r²SCAN gives interstitial H in a TiN(001)/m-HfO₂(010)/TiN(001) stack with an excess of 3.7 O per nm² (at interface 1, 2.2 Å away from the last atomic plane of the electrode, 9.4×10¹³ cm⁻²) (remark: one site in one model; not checked against measurements) a formation energy at the metal gate Fermi level, chemical potential from H₂ molecules of 0.07 eV.

r²SCAN gives Cl substituting for O in a stack of amorphous HfO₂ sandwiched between TaN(001) electrodes, with 4.8 nm⁻² of excess O (distance to the outermost electrode plane 2.0 Å, interface 1, neighbours: 2 Hf, 1 Ta, sheet density 8.0×10¹³ cm⁻²) (remark: one site in one model; includes a wider rearrangement of the stack; not checked against measurements) an E_form (EF = electrode Fermi level, μ referenced to molecular Cl₂ and O₂) of 3.43 eV.

LAK predicts that interstitial oxygen in an m-ZrO₂(010) stack contacted on both sides by TiN(001) electrodes (at interface 2, 2.1 Å away from the last atomic plane of the electrode, 9.2×10¹³ cm⁻²) (remark: one site in one model; the defect moves or rebonds away from this site; includes a wider rearrangement of the stack; not checked against measurements) has a formation energy at the metal gate Fermi level, chemical potential from O₂ molecules of -5.76 eV.

PBEsol predicts that a Ru vacancy in a stack of amorphous HfO2 between Ru(0001) electrodes (in the electrode's outer plane at interface 1, at a site bonded to 1 Hf + 9 Ru, 10.5×10¹³ per cm²) (remark: one site in one model; not checked against measurements) has a formation energy at the electrode's Fermi level (against hcp Ru) of 1.87 eV.

HSE06 gives substitutional C on the O site in a W(110)/monoclinic HfO₂(010)/W(110) stack with 5.6 excess O atoms per nm² (distance to the outermost electrode plane 1.5 Å, interface 1, neighbours: 2 Hf, 2 W, sheet density 9.4×10¹³ cm⁻²) (remark: one site in one model; not checked against measurements) a ΔEf at the electrode Fermi energy (reference states: graphite, O₂ molecule) of 4.32 eV.

HSE06 predicts that the O site occupied by F in a stack of amorphous SiO₂ between two W(110) contacts with an extra 1.8 O per nm² (distance to the outermost electrode plane 3.0 Å, interface 1, neighbours: 1 Si, 2 W, sheet density 8.8×10¹³ cm⁻²) (remark: one site in one model; the defect moves or rebonds away from this site; includes a wider rearrangement of the stack; not checked against measurements) has an E_form (EF = electrode Fermi level, μ referenced to molecular F₂ and O₂) of -0.77 eV.

r²SCAN predicts that interstitial H in a stack of monoclinic HfO₂(010) sandwiched between Mo(110) electrodes (in monoclinic HfO₂, 10.2 Å from the outermost electrode plane at interface 1, 9.4×10¹³ cm⁻²) (remark: one site in one model; only one void was searched; not checked against measurements) has a formation energy at the metal gate Fermi level, chemical potential from H₂ molecules of 1.23 eV.

r²SCAN predicts that the O vacancy in Ti₃AlC(001)/a-HfO₂/Ti₃AlC(001) (distance to the outermost electrode plane 2.1 Å, interface 2, neighbours: 2 Hf, 1 Ti, sheet density 7.2×10¹³ cm⁻²) (remark: one site in one model; not checked against measurements) has a formation energy at the metal gate Fermi level, chemical potential from O₂ molecules of 5.85 eV, a ΔE_scav for O from this site to an interstitial position in the bulk-like part of the electrode (< 0 favourable) of 1.49 eV, a gettering energy of this site's O at pre-existing C vacancies in the electrode (negative = favorable) of -0.01 eV and a segregation energy of this site's O to the nearer interface (negative = segregation favored) of 0.37 eV.